formula & symmetry & case & method & result \\
\hline
Ta$_3$NbC$_4$ & C2/m & uniaxial [010] strain of +1.6%, laterally clamped & PET-OMat-S (machine-learned potential) & E$_{strain}$ 4.684 meV/atom; σ (uniaxial, tension positive) 8.052 GPa \\
nickel germanide & P2$_1$3 & - & LDA & electronic density of states near the Fermi level (within about 0.2 eV) 0.365 states/eV per atom; relative energy E$_{rel}$ (reference: Pnma structure) 173.2 meV/atom \\